DFT results

[DFT (r2SCAN)] amorphous InGaZnO4 (cooled at 270 K/ps), Zn atom (bonded to 4 O; 2.97 Å from the defect) at an O vacancy (charge +2; the missing O was bonded to 1 In and 2 Ga; nearest metals Ga at 2.1 Å, In at 2.2 Å, Ga at 2.4 Å, Zn at 3.0 Å and Ga at 3.0 Å) (remark: such values missed their lab check; a learned potential made the glass; includes a lasting rearrangement of the glass): C_Q (e²qQ/h) of ⁶⁷Zn = 9.7 MHz, electric field gradient asymmetry parameter = 0.81